{"compound": "CdAg2TiS4", "space_group": "I-4", "method": "r²SCAN+D3(BJ)-ATM", "electron band mass [m_e]": 0.79}
{"compound": "A15 Mo3Ge", "space_group": "Pm-3n", "expt.": "formation enthalpy = -21 kJ/mol", "method": "r²SCAN", "enthalpy of formation [eV atom⁻¹]": -0.16}
{"compound": "Re2CoAl3", "space_group": "P4/mmm, #123", "method": "MACE-MPA-0 (machine-learned potential)", "enthalpy of formation [eV atom⁻¹]": -0.22}
{"compound": "alpha-TiPd", "system": "+1.2% biaxial strain in the (100) plane", "method": "LDA", "density of states within about 0.2 eV of the Fermi energy [states/eV per atom]": 1.176, "average electron speed at the Fermi level [10⁵ m/s]": 2.901, "strain energy per atom [meV atom⁻¹]": 3.210, "half-trace of the in-plane stress tensor (compression negative) [GPa]": 3.008}